Calculations on triclinic VOF$_{2}$ (space group P1, No. 1) with r²SCAN+U yield a B/G ratio of 0.66, a speed of sound (longitudinal) of 5.11 km s⁻¹, a transverse elastic wave velocity v$_{t}$ of 3.62 km s⁻¹, a mean sound speed of 3.93 km s⁻¹, a Θ$_{D}$ of 504 K and an amorphous limit of the lattice thermal conductivity of 1.3 W/m·K.
Calculations on hexagonal TiNiAl (space group P$\bar{6}$2m, No. 189) with r2SCAN (remark: metallic, and in good metals electrons carry most of the heat) yield a B/G ratio of 2.03, a speed of sound (longitudinal) of 6.98 km s⁻¹, a transverse elastic wave velocity v$_{t}$ of 3.80 km s⁻¹, a mean sound speed of 4.24 km s⁻¹, a Θ$_{D}$ of 525 K and an amorphous limit of the lattice thermal conductivity of 1.4 W/m·K.
With r2SCAN, we obtain for trigonal Ti$_{8}$Al$_{2}$C$_{3}$N$_{3}$ (space group P$\bar{3}$m1, No. 164) (remark: metallic, and in good metals electrons carry most of the heat) a B/G ratio of 1.28, a speed of sound (longitudinal) of 9.31 km s⁻¹, a transverse elastic wave velocity v$_{t}$ of 5.76 km s⁻¹, a mean sound speed of 6.35 km s⁻¹, a Θ$_{D}$ of 834 K and an amorphous limit of the lattice thermal conductivity of 2.3 W/m·K.
Calculations on SrCuF6 (space group P-1) with r2SCAN yield a B/G ratio of 2.28, a speed of sound (longitudinal) of 4.29 km s⁻¹, a transverse elastic wave velocity v$_{t}$ of 2.26 km s⁻¹, a mean sound speed of 2.52 km s⁻¹, a Θ$_{D}$ of 327 K and an amorphous limit of the lattice thermal conductivity of 0.93 W/m·K.
Calculations on Ca2MgInN (space group P4/mmm) with r2SCAN (remark: metallic, and in good metals electrons carry most of the heat) yield a B/G ratio of 1.45, a speed of sound (longitudinal) of 5.56 km s⁻¹, a transverse elastic wave velocity v$_{t}$ of 3.33 km s⁻¹, a mean sound speed of 3.69 km s⁻¹, a Θ$_{D}$ of 395 K and an amorphous limit of the lattice thermal conductivity of 0.88 W/m·K.
With r2SCAN, we obtain for monoclinic Y$_{2}$CoNiSn$_{4}$ (space group Pm, No. 6) (remark: metallic, and in good metals electrons carry most of the heat) a B/G ratio of 2.54, a speed of sound (longitudinal) of 4.16 km s⁻¹, a transverse elastic wave velocity v$_{t}$ of 2.11 km s⁻¹, a mean sound speed of 2.37 km s⁻¹, a Θ$_{D}$ of 251 K and an amorphous limit of the lattice thermal conductivity of 0.59 W/m·K.
Calculations on tetragonal YFeBN (space group P4/nmm, No. 129) with r2SCAN (remark: metallic, and in good metals electrons carry most of the heat) yield a B/G ratio of 1.68, a speed of sound (longitudinal) of 7.06 km s⁻¹, a transverse elastic wave velocity v$_{t}$ of 4.07 km s⁻¹, a mean sound speed of 4.52 km s⁻¹, a Θ$_{D}$ of 595 K and an amorphous limit of the lattice thermal conductivity of 1.7 W/m·K.
Calculations on tetragonal Na$_{5}$LuW$_{4}$O$_{16}$ (space group I4$_{1}$/a, No. 88) with r2SCAN yield a B/G ratio of 2.47, a speed of sound (longitudinal) of 3.89 km s⁻¹, a transverse elastic wave velocity v$_{t}$ of 1.99 km s⁻¹, a mean sound speed of 2.23 km s⁻¹, a Θ$_{D}$ of 276 K and an amorphous limit of the lattice thermal conductivity of 0.76 W/m·K.
Calculations on hexagonal KPbAs (space group P6$_{3}$mc, No. 186) with r²SCAN+rVV10 yield a B/G ratio of 1.69, a speed of sound (longitudinal) of 2.92 km s⁻¹, a transverse elastic wave velocity v$_{t}$ of 1.68 km s⁻¹, a mean sound speed of 1.86 km s⁻¹, a Θ$_{D}$ of 174 K and an amorphous limit of the lattice thermal conductivity of 0.34 W/m·K.
Calculations on TiTa2P (space group Cmcm) with r2SCAN (remark: metallic, and in good metals electrons carry most of the heat) yield a B/G ratio of 2.07, a speed of sound (longitudinal) of 5.36 km s⁻¹, a transverse elastic wave velocity v$_{t}$ of 2.90 km s⁻¹, a mean sound speed of 3.24 km s⁻¹, a Θ$_{D}$ of 381 K and an amorphous limit of the lattice thermal conductivity of 0.97 W/m·K.
With r2SCAN, we obtain for monoclinic Zr$_{3}$NiGe$_{3}$ (space group C2/m, No. 12) (remark: metallic, and in good metals electrons carry most of the heat) a B/G ratio of 1.77, a speed of sound (longitudinal) of 5.82 km s⁻¹, a transverse elastic wave velocity v$_{t}$ of 3.31 km s⁻¹, a mean sound speed of 3.68 km s⁻¹, a Θ$_{D}$ of 422 K and an amorphous limit of the lattice thermal conductivity of 1.0 W/m·K.
Calculations on Ni2In-type MnNiGa with r2SCAN (remark: metallic, and in good metals electrons carry most of the heat) yield a B/G ratio of 2.05, a speed of sound (longitudinal) of 5.40 km s⁻¹, a transverse elastic wave velocity v$_{t}$ of 2.94 km s⁻¹, a mean sound speed of 3.27 km s⁻¹, a Θ$_{D}$ of 415 K and an amorphous limit of the lattice thermal conductivity of 1.1 W/m·K.